Calculated properties

[DFT (PBEsol)] In₄GaSb₂As₃ [Cm, #8]: energy of mixing from In4GaAs5 and In4GaSb5 in the Imm2 structure = 20.12 meV/atom
[DFT (PBEsol)] In₄GaSb₃As₂ [Cm, #8]: energy of mixing from In4GaAs5 and In4GaSb5 in the Imm2 structure = 20.73 meV/atom